formula	symmetry	case	measured	functional	remark	result
UPS	P4/nmm	-	-	DFT (PBEsol)	-	formation enthalpy -1.20 eV atom⁻¹
NbVMo8Si6	C2	Vac_{Si}^0 defect (next to 8 Mo and 2 Si), 32-atom simulation cell	-	DFT (r2SCAN)	-	mean outward NN displacement Δr around the defect -0.027 Å; largest displacement magnitude among host-lattice atoms 0.105 Å
K2TiWN4	I-4	V_{Ti}^0 defect, 40-atom simulation cell	-	DFT (PBEsol)	-	computed widest band gap in the vicinity of the Fermi level 2.109 eV; computed energy of the lowest unoccupied state relative to the highest occupied state 0.000 eV
Mg3Sc4Al	P4/mmm	V_{Mg}^0 defect (14-fold site), 32-atom simulation cell	-	DFT (PBEsol)	-	D(E) averaged from about 0.4 eV below to about 0.4 eV above EF 1.024 states/eV per atom
CaPdRuGe2	I-4m2	-	-	r2SCAN+SOC	-	D(E) averaged from about 0.4 eV below to about 0.4 eV above EF 0.375 states/eV per atom
cementite-type Cr3C(010) surface	-	film thickness 9.9 Å	-	DFT (r2SCAN)	-	surface formation energy 3.63 J/m²
chalcopyrite copper indium diselenide	I-42d	-	formation enthalpy -200 kJ/mol, or -0.52 eV/atom	MS1	doubtful: it includes the strain energy of another functional's geometry	formation enthalpy -0.41 eV atom⁻¹
Na2SnBr4	Cmmm	Tl_{Sn} defect, 1 of 4 replaced	-	SevenNet-l3i5 (machine-learned potential)	-	substitutional energy 0.27 eV